First-principles data

Sn2Pb2S2SeTe [No. 6], 4 + 4 superlattice | LDA (remark: doubtful: it includes the strain energy of another functional's geometry) | heat of formation -0.4 eV/atom
CdMgZn2Se2S2 [No. 156], 2 + 2 superlattice | PBE+D3(BJ) (remark: doubtful: it includes the strain energy of another functional's geometry) | heat of formation -0.8 eV/atom